DFT results

Compound & Symmetry & Functional & Bulk modulus B0 [GPa] \\
\hline
tetragonal Mg4Li10O9 & P4_2/nmc & DFT-r2SCAN & 99 \\
monoclinic Lu2O4 & C2/m & DFT-r2SCAN & 174 \\
CrAs & P63/mmc & DFT-r2SCAN & 103 \\
NiPdTe & Pnma & DFT-PBEsol & 143 \\